Compound & Space group & Method & Lowest optical phonon at the zone centre (negative if imaginary) [cm⁻¹] \\
\hline
PtPdGeSi & Pmc2$_1$, orthorhombic & PET-OMAD-S (machine-learned potential) & 43.12 \\
ScInN$_2$ & C2/m, monoclinic & PET-MAD-S 1.6+D3(BJ) (machine-learned potential) & 123.7 \\
PbTiCl3I3 & P3 & PET-OMat-S+D3(BJ) (machine-learned potential) & 29.44 \\
MoSeTe & P63mc & PET-OMAD-S+D3(BJ) (machine-learned potential) & 38.50 \\
HfZr$_2$N$_3$ & P-3m1, trigonal & DFT-PBEsol & 125.6 \\
GeSiP$_2$ & Cm, monoclinic & PBE+D3(BJ) & 83.95 \\
RuFeCoSi & F-43m & DFT (LDA) & 233.2 \\
Mg$_5$Cd & C2/m, monoclinic & DFT-PBE & 59.32 \\
Zr$_4$CuHg & P4/mmm, tetragonal & DFT-PBE & 59.96 \\
TaNbN$_2$ & P-6m2, hexagonal & DFT-PBEsol & 150.8 \\
YSc$_2$In$_2$N$_5$ & C2/m, monoclinic & SevenNet-l3i5+D3(BJ) (machine-learned potential) & 119.4 \\
BiSbSeTe$_2$ & R3m, rhombohedral & PET-OMat-S+D3(BJ) (machine-learned potential) & 46.14 \\
HfSiC2 & P3m1 & PET-OMAD-S (machine-learned potential) & 37.35 \\
HfTaNbC$_3$ & P3m1, trigonal & MACE-MPA-0 (machine-learned potential) & 104.7 \\
ZrSiC$_2$ & P6$_3$mc, hexagonal & SevenNet-l3i5 (machine-learned potential) & 51.33 \\
WSiGe & Pmmn, orthorhombic & PET-OMat-S (machine-learned potential) & 110.9 \\